According to optB88-vdW//rev-vdW-DF2, the loss of one O atom from adsorbed CH$_{2}$C(O)CHCCH to the Al/Ir-terminated IrAl(110) surface, leaving CH$_{2}$CCHCCH* and O* (remark: not checked against measurements) has a reaction energy E$_{rxn}$, non-interacting separate adsorbates of 0.21 eV. According to r2SCAN, a Ga atom (bonded to 4 O at 1.84 to 1.94 Å) in a-Ga-Zn-O (cation ratio Ga:Zn = 5:1) (non-defective cell, melt-quench realization 2) (remark: such values missed their lab check; a learned potential made the glass) has a ⁷¹Ga quadrupole coupling constant (C_Q) of 18.5 MHz and an EFG asymmetry parameter η of 0.32. According to r2SCAN ΔSCF, the Rh$_{\mathrm{Hf}}$ defect in hafnium zirconium oxide HfZrO$_{4}$ in Pc, #7 (polar orthorhombic phase, Hf and Zr in alternate (001) planes, charge -3, atom: O with 1 Rh at 2.07 Å, 1 Hf at 2.08 Å and 2 Zr at 2.10 to 2.26 Å, 2.1 Å from the defect) (remark: such values missed their lab check) has an O 1s core-level shift relative to the same site in the perfect crystal of -0.54 eV, an O 1s core-level shift with respect to the site-averaged pristine bulk value of -0.31 eV, an initial-state component of the oxygen 1s XPS chemical shift, referenced to the same crystallographic site in the defect-free host of -0.39 eV and a final-state contribution to the O 1s core-level shift relative to the same site in the perfect crystal of -0.15 eV. According to r2SCAN+rVV10//rev-vdW-DF2, Ru(10-15) with an adlayer of B atoms (surface cell area 1.35 nm²) (remark: the surface itself rearranges) has a mean energy of formation per adsorbate from BH$_{3}$(g) and H$_{2}$(g) at 5.9 per nm² of -1.79 eV, a mean energy of formation per adsorbate from BH$_{3}$(g) and H$_{2}$(g) at 8.9 per nm² of -1.78 eV, a mean energy of formation per adsorbate from BH$_{3}$(g) and H$_{2}$(g) at 11.8 per nm² of -1.74 eV, a mean energy of formation per adsorbate from BH$_{3}$(g) and H$_{2}$(g) at 14.8 per nm² of -1.62 eV and a mean energy of formation per adsorbate from BH$_{3}$(g) and H$_{2}$(g) at 23.6 per nm² of -1.43 eV. According to r2SCAN+rVV10, MgCp2 adsorbed on bare C54-TiSi2(001) (molecular adsorption, coverage 0.64 nm⁻²) (remark: partly dissociated, with a bond stretched by over 18%; the thin slab distorts; the surface is metastable, as it has a lower form) has a shortest bond length between an Mg atom of the adsorbate and an Ti atom of the surface of 3.24 angstrom, a shortest bond length between an Mg atom of the adsorbate and an Si atom of the surface of 2.87 angstrom, a shortest bond length between an C atom of the adsorbate and an Ti atom of the surface of 2.40 angstrom, a shortest bond length between an H atom of the adsorbate and an Ti atom of the surface of 2.20 angstrom, a largest change in magnesium-carbon bond length on adsorption of 0.976 angstrom and a largest Δd(C-C) on adsorption of -0.024 angstrom. At the PBE0-D3(BJ) level, the gas-phase reaction Li(OEt) → Li(OH) + C2H4 (remark: not checked against measurements) shows a single-step barrier height in enthalpy at 298 K of 238.0 kJ mol⁻¹ and an entropy change from reactants to transition state at 298 K and 1 bar, one step of 8 J/(mol K). According to CCSD(T)//ωB97X-D3(BJ), the gas-phase dissociative ionization e⁻ + SbH2(NCO) → SbH2 + NCO⁺ + 2 e⁻ (remark: not checked against measurements) has a thermodynamic energy threshold E$_{thr}$ at 0 K of 14.88 eV. According to HSE06, a nearest-neighbor C$_{\mathrm{Ge}}$–V$_{\mathrm{Ge}}$ pair in diamond-cubic Ge (total spin moment of 0 μB in the 0 charge state and 1 μB in the -1 charge state) (remark: the spin is unsure; may be a broken-symmetry spin state; other motions may carry the capture; the carrier changes its orbital on the way; from an extrapolated curve; such barriers missed their lab check, and real ones can be far lower) has an electron capture barrier from Marcus theory (initial charge state 0) of 0.49 eV. At the optB88-vdW//rev-vdW-DF2 level, the dissociation of adsorbed N$_{2}$H$_{4}$ into 2 adsorbed NH$_{2}$ on Mo(110) at a Cp precoverage of 2.3 nm⁻² (surface cell area 1.75 nm²) (remark: the same calculation in rev-vdW-DF2 missed its lab check on clean surfaces' barriers; any barrier to entering the layer is left out) shows a transition-state energy referenced to the vapor-phase reactant of -1.10 eV. At the HSE06 on r2SCAN geometries level, an O atom (bonded to 1 In and 2 Ga; 3.43 Å from the defect) at an O vacancy (charge 0; the missing O was bonded to 3 In and 1 Ga; nearest metals Ga at 1.7 Å, In at 2.0 Å, In at 2.5 Å, In at 2.7 Å and In at 3.2 Å) in a-In-Ga-O (cation ratio In:Ga = 1:1) (remark: such values missed their lab check; a learned potential made the glass; it may ionize in a larger cell) shows a nuclear quadrupole coupling constant C_Q of ¹⁷O of 5.08 MHz. At the LAK on r2SCAN geometries level, an O atom (bonded to 1 In and 3 Zn; 3.75 Å from the defect) at an O vacancy holding two H (charge +2; as one H on metal and a hydroxyl; the missing O was bonded to 1 Ga and 3 Zn; nearest metals Zn at 1.8 Å, Zn at 1.9 Å, Zn at 2.7 Å, Ga at 3.1 Å and In at 3.4 Å) in amorphous InGaZnO4 (remark: such values missed their lab check; a learned potential made the glass) shows a nuclear quadrupole coupling constant C_Q of ¹⁷O of 2.59 MHz. At the rev-vdW-DF2 level, the band of the bend of OH bonded to two Al (the 3rd highest in wavenumber of 4 such; 2 modes per cell) at the reacting site before the step O-H* + O-MoF5* → (O)2MoF4* + HF (earlier: MoF6 binds at O-H and loses F as HF) on hydroxyl-covered (0001) face of alpha-Al$_{2}$O$_{3}$ with 15.3 bridged OH groups/nm² (cell area 1.4 nm²) (remark: such values missed their lab check in r2SCAN+rVV10; less sure, as it couples to atoms that were held) shows an intensity-weighted mean harmonic frequency of 776 1/cm. At the r2SCAN+rVV10 level, the reaction O-H* + AlMe2Cl → O-AlMeCl* + CH4 (first ligand exchange) on hydroxylated monoclinic HfO2(-111), with 2.3 terminal OH and 2.3 bridging OH per nm² (1.31 nm² supercell) (remark: this method missed its lab check on barriers) shows a transition-state energy above the adsorbed reactants of 0.66 eV, an E$_{TS}$ relative to the separated reactants of -2.00 eV and a transition-state energy relative to the adsorbed products of 1.64 eV. At the transition-state theory on ωB97M-V//r2SCAN+rVV10 level, the reaction N-H* + Hf(NMe2)4 → N-Hf(NMe2)3* + HNMe2 (Hf(NMe2)4 = tetrakis(dimethylamido)hafnium) at a full inhibitor layer of acetic acid (bound by AcOH + NH2* → C2H3O2* + NH3; 4.3 per nm²), less one molecule per cell, on NH$_{2}$/NH-terminated amorphous Si$_{3}$N$_{4}$ (4.3 NH$_{2}$/nm², 4.3 NH/nm²) (in-plane cell area 1.16 nm², pressure of the gas 10 Pa) (remark: not checked against measurements; its edge-sharing tetrahedra may be unusually reactive; one patch of a glass that a learned potential made; the slab has a lower form; with estimated vibrations) shows an Arrhenius activation energy at 250 °C, relative to the adsorbed state of 1.26 eV, a log10(k/s⁻¹) from the adsorbed state at 250 °C of 1.0, a log10 k$_{r}$ (reverse reaction, k$_{r}$ in s⁻¹) at 250 °C of 2.4 and a log10 of the reactive sticking coefficient at 250 °C of -9.3. According to RPBE, a Si dangling bond (backed by three Si, a centre of the Pb family) near the interface of Si$_{4}$O$_{5}$N$_{2}$/Si(001) (0.9 Å into the Si from interface 1, total charge 0, reaction: Si• + H2 → Si-H + H) (remark: one path at one site in one model; the released atom ends up bonded, not free; the same calculation in HSE06 missed its lab check) has a reverse reaction barrier of 0.27 eV. According to PBEsol on HSE06 geometries, the Tc$_{\mathrm{Si}}$ defect in α-quartz SiO$_{2}$ in P3$_{2}$21, #154 (charge +2, spin 1/2, about C2 symmetry, nucleus: Si with 4 O at 1.60 to 1.64 Å, 4.39 Å from the atom with the most spin, mean of 2 alike) has a Voronoi atomic spin population ρ of 0.000 electrons.